Calculations on cesium lithium platinum fluoride (CsLiPtF6) [No. 149] with r2SCAN yield a mean atomic volume of 17.8 A^3/atom.